Simulation summary

HfSn3S3Se5 [P3m1], +1.5% uniaxial strain along [11-20], other dimensions held
functional: HSEsol
computed band gap: 1.1 eV